Calculated properties

amorphous Ga2O3, O atom (bonded to 3 Ga; 2.88 Å from the defect) at interstitial H (charge -1; as a hydroxyl; nearest metals Ga at 2.4 Å, Ga at 2.4 Å, Ga at 2.5 Å, Ga at 2.8 Å and Ga at 3.2 Å) by r2SCAN (remark: such values missed their lab check; a learned potential made the glass; metals trap two of the electrons, and in HSE06 such forms are almost never as stable as charge +1; includes a lasting rearrangement of the glass) => ¹⁷O NMR quadrupolar coupling parameter C_Q 6.58 MHz, asymmetry ηQ of the quadrupole coupling tensor 0.30
a-In–Ga–Zn–O with cation ratio In:Ga:Zn = 2:1:3, O atom (bonded to 2 In, 1 Ga and 1 Zn at 1.91 to 2.38 Å), melt-quench model no. 1, without defects by r2SCAN (remark: such values missed their lab check; a learned potential made the glass) => ¹⁷O NMR quadrupolar coupling parameter C_Q 3.66 MHz, asymmetry ηQ of the quadrupole coupling tensor 0.73
amorphous InGaZnO4 (cooled at 270 K/ps), O atom (bonded to 2 In and 2 Zn; 3.78 Å from the defect) at an O vacancy (charge 0; the missing O was bonded to 1 In, 1 Ga and 2 Zn; nearest metals Ga at 1.5 Å, In at 1.9 Å, Zn at 2.2 Å, Zn at 2.5 Å and In at 3.5 Å) by r2SCAN (remark: such values missed their lab check; a learned potential made the glass) => ¹⁷O NMR quadrupolar coupling parameter C_Q 3.28 MHz, asymmetry ηQ of the quadrupole coupling tensor 0.58
amorphous In-Zn oxide (In:Zn = 1:2), O atom (bonded to 3 In and 1 Zn; 3.23 Å from the defect) at an O vacancy (charge 0; the missing O was bonded to 2 In and 2 Zn; nearest metals Zn at 1.7 Å, In at 1.8 Å, In at 2.1 Å, Zn at 2.9 Å and Zn at 3.5 Å) by HSE06 on r2SCAN geometries (remark: such values missed their lab check; a learned potential made the glass; it may ionize in a larger cell; the sign means little, as η is near 1) => ¹⁷O NMR quadrupolar coupling parameter C_Q -2.61 MHz
a-In–Ga–Zn–O with cation ratio In:Ga:Zn = 1:1:2, O atom (bonded to 1 In, 1 Ga and 1 Zn; 3.86 Å from the defect) at interstitial H (charge +1; as a hydroxyl; nearest metals Ga at 2.4 Å, Zn at 2.5 Å, Ga at 3.2 Å, In at 3.3 Å and In at 3.6 Å) by HSE06 on r2SCAN geometries (remark: such values missed their lab check; a learned potential made the glass) => ¹⁷O NMR quadrupolar coupling parameter C_Q 5.38 MHz
amorphous In-Ga-Zn oxide (In:Ga:Zn = 4:2:3), O atom (bonded to 2 In and 1 Zn; 2.97 Å from the defect) at an O vacancy holding one H (charge +1; as H on metal; the missing O was bonded to 2 In and 2 Zn; nearest metals Zn at 1.8 Å, Zn at 1.9 Å, In at 2.0 Å, In at 2.6 Å and In at 3.7 Å) by r2SCAN (remark: such values missed their lab check; a learned potential made the glass) => ¹⁷O NMR quadrupolar coupling parameter C_Q -5.07 MHz, asymmetry ηQ of the quadrupole coupling tensor 0.75
amorphous In-Ga-Zn oxide (In:Ga:Zn = 5:1:3), O atom (bonded to 4 In; 3.83 Å from the defect) at interstitial H (charge +1; as a hydroxyl; nearest metals Zn at 2.3 Å, In at 2.6 Å, In at 2.7 Å, In at 2.7 Å and Zn at 3.0 Å) by HSE06 on r2SCAN geometries (remark: such values missed their lab check; a learned potential made the glass) => ¹⁷O NMR quadrupolar coupling parameter C_Q 2.77 MHz
a-In–Ga–Zn–O with cation ratio In:Ga:Zn = 5:1:6, O atom (bonded to 2 In and 1 Zn; to 2 In and 2 Zn without the defect; 2.43 Å from the defect) at an O vacancy holding one H (charge +1; as H on metal; the missing O was bonded to 4 In; nearest metals In at 1.9 Å, In at 2.3 Å, In at 2.3 Å, In at 2.4 Å and In at 3.8 Å) by HSE06 on r2SCAN geometries (remark: such values missed their lab check; a learned potential made the glass) => ¹⁷O NMR quadrupolar coupling parameter C_Q 5.03 MHz
a-In–Ga–Zn–O with cation ratio In:Ga:Zn = 3:2:1, O atom (bonded to 4 In; 3.18 Å from the defect) at interstitial H (charge +1; as a hydroxyl; nearest metals In at 2.4 Å, In at 2.6 Å, Ga at 2.6 Å, Ga at 2.6 Å and Zn at 2.7 Å) by HSE06 on r2SCAN geometries (remark: such values missed their lab check; a learned potential made the glass; the sign means little, as η is near 1) => ¹⁷O NMR quadrupolar coupling parameter C_Q -2.27 MHz
a-In–Ga–Zn–O with cation ratio In:Ga:Zn = 1:1:4, O atom (bonded to 1 In and 3 Zn; 3.13 Å from the defect) at an O vacancy holding one H (charge +1; as H on metal; the missing O was bonded to 1 In, 1 Ga and 2 Zn; nearest metals Ga at 1.9 Å, Zn at 2.0 Å, In at 2.5 Å, Zn at 2.6 Å and Zn at 3.3 Å) by r2SCAN (remark: such values missed their lab check; a learned potential made the glass; the sign means little, as η is near 1) => ¹⁷O NMR quadrupolar coupling parameter C_Q 3.12 MHz, asymmetry ηQ of the quadrupole coupling tensor 0.94
a-In–Ga–Zn–O with cation ratio In:Ga:Zn = 2:1:1, O atom (bonded to 2 In and 1 Ga at 1.84 to 2.17 Å), melt-quench model no. 7, without defects by r2SCAN with semicore states (remark: such values missed their lab check; a learned potential made the glass; the sign means little, as η is near 1) => ¹⁷O NMR quadrupolar coupling parameter C_Q -4.65 MHz
amorphous In-Zn oxide (In:Zn = 2:1), O atom (bonded to 3 In and 1 Zn; 3.02 Å from the defect) at an O vacancy holding one H (charge +1; as H on metal; the missing O was bonded to 3 In and 1 Zn; nearest metals Zn at 1.8 Å, In at 2.1 Å, In at 2.3 Å, In at 2.6 Å and In at 3.4 Å) by r2SCAN (remark: such values missed their lab check; a learned potential made the glass) => ¹⁷O NMR quadrupolar coupling parameter C_Q 3.28 MHz, asymmetry ηQ of the quadrupole coupling tensor 0.63
a-In–Ga–Zn–O with cation ratio In:Ga:Zn = 1:2:1, O atom (bonded to 1 Ga and 2 Zn at 1.82 to 1.90 Å), melt-quench model no. 1, without defects by r2SCAN (remark: such values missed their lab check; a learned potential made the glass) => ¹⁷O NMR quadrupolar coupling parameter C_Q 5.05 MHz, asymmetry ηQ of the quadrupole coupling tensor 0.21
a-In–Ga–Zn–O with cation ratio In:Ga:Zn = 4:1:1, O atom (bonded to 3 In and 1 Zn at 1.97 to 2.43 Å), melt-quench model no. 1, without defects by r2SCAN (remark: such values missed their lab check; a learned potential made the glass) => ¹⁷O NMR quadrupolar coupling parameter C_Q 1.50 MHz, asymmetry ηQ of the quadrupole coupling tensor 0.44
a-In–Ga–Zn–O with cation ratio In:Ga:Zn = 1:3:2, O atom (bonded to 1 In and 2 Ga; 2.87 Å from the defect) at an O vacancy (charge +2; the missing O was bonded to 2 In and 1 Ga; nearest metals Ga at 2.0 Å, Ga at 2.4 Å, In at 2.4 Å, In at 3.0 Å and Ga at 3.0 Å) by LAK on r2SCAN geometries (remark: such values missed their lab check; a learned potential made the glass; includes a lasting rearrangement of the glass) => ¹⁷O NMR quadrupolar coupling parameter C_Q 4.54 MHz
amorphous Ga-Zn oxide (Ga:Zn = 1:5), O atom (bonded to 4 Zn at 1.89 to 1.98 Å), defect-free, quenched sample 2 by LAK on r2SCAN geometries (remark: such values missed their lab check; a learned potential made the glass) => ¹⁷O NMR quadrupolar coupling parameter C_Q -1.55 MHz
a-In–Ga–Zn–O with cation ratio In:Ga:Zn = 2:1:2, O atom (bonded to 2 In and 2 Zn at 1.96 to 2.17 Å), melt-quench model no. 1, without defects by LAK on r2SCAN geometries (remark: such values missed their lab check; a learned potential made the glass) => ¹⁷O NMR quadrupolar coupling parameter C_Q 1.78 MHz
amorphous In-Zn oxide (In:Zn = 1:3), O atom (bonded to 1 In and 4 Zn; 3.68 Å from the defect) at interstitial H (charge +1; as a hydroxyl; nearest metals Zn at 2.2 Å, Zn at 2.3 Å, In at 2.7 Å, In at 2.8 Å and Zn at 2.9 Å) by HSE06 on r2SCAN geometries (remark: such values missed their lab check; a learned potential made the glass) => ¹⁷O NMR quadrupolar coupling parameter C_Q -1.97 MHz
amorphous oxide of In and Zn in the atomic ratio 1:5, O atom (neighbours Zn at 1.94 Å (which has 4 O), In at 2.10 Å (5 O), In at 2.16 Å (5 O), Zn at 2.21 Å (4 O); 2.56 Å from the defect) at interstitial H (charge -1; as H on metal; nearest metals Zn at 1.6 Å, In at 2.1 Å, Zn at 2.6 Å, Zn at 3.2 Å and Zn at 3.2 Å) by LAK on r2SCAN geometries (remark: such values missed their lab check; a learned potential made the glass; usually not the lowest form at this charge) => ¹⁷O NMR quadrupolar coupling parameter C_Q 3.05 MHz, asymmetry ηQ of the quadrupole coupling tensor 0.86
a-In–Ga–Zn–O with cation ratio In:Ga:Zn = 2:2:1, O atom (bonded to 1 In, 1 Ga and 1 Zn at 1.81 to 2.15 Å), melt-quench model no. 3, without defects by HSE06 on r2SCAN geometries (remark: such values missed their lab check; a learned potential made the glass) => ¹⁷O NMR quadrupolar coupling parameter C_Q 6.05 MHz
In₂O₃ with an amorphous structure, O atom (bonded to 4 In; 3.73 Å from the defect) at interstitial H (charge -1; as H on metal; nearest metals In at 1.9 Å, In at 2.0 Å, In at 2.9 Å, In at 3.1 Å and In at 3.1 Å) by r2SCAN (remark: such values missed their lab check; a learned potential made the glass; usually not the lowest form at this charge) => ¹⁷O NMR quadrupolar coupling parameter C_Q -1.79 MHz, asymmetry ηQ of the quadrupole coupling tensor 0.40
a-In–Ga–Zn–O with cation ratio In:Ga:Zn = 2:3:1, O atom (bonded to 3 Ga and 1 Zn; 3.66 Å from the defect) at interstitial H (charge -1; as a hydroxyl; nearest metals Zn at 2.5 Å, Ga at 2.6 Å, In at 2.8 Å, In at 2.9 Å and In at 3.0 Å) by HSE06 on r2SCAN geometries (remark: such values missed their lab check; a learned potential made the glass; metals trap two of the electrons, and in HSE06 such forms are almost never as stable as charge +1; includes a lasting rearrangement of the glass) => ¹⁷O NMR quadrupolar coupling parameter C_Q -2.38 MHz
amorphous In-Ga oxide (In:Ga = 1:1), O atom (of a hydroxyl; neighbours Ga at 1.94 Å (which has 4 O), In at 2.15 Å (5 O); H at 0.970 Å; 0.97 Å from the defect) at interstitial H (charge -1; as a hydroxyl; nearest metals Ga at 2.4 Å, In at 2.6 Å, Ga at 2.9 Å, Ga at 3.0 Å and Ga at 3.1 Å) by r2SCAN (remark: such values missed their lab check; a learned potential made the glass; metals trap two of the electrons, and in HSE06 such forms are almost never as stable as charge +1; includes a lasting rearrangement of the glass) => ¹⁷O NMR quadrupolar coupling parameter C_Q -6.79 MHz, asymmetry ηQ of the quadrupole coupling tensor 0.68
amorphous In-Ga-Zn oxide (In:Ga:Zn = 3:1:1), O atom (bonded to 1 In and 3 Zn; 3.98 Å from the defect) at interstitial H (charge +1; as a hydroxyl; nearest metals In at 2.6 Å, Zn at 2.7 Å, In at 2.7 Å, Ga at 2.7 Å and In at 2.8 Å) by HSE06 on r2SCAN geometries (remark: such values missed their lab check; a learned potential made the glass; the sign means little, as η is near 1) => ¹⁷O NMR quadrupolar coupling parameter C_Q -3.24 MHz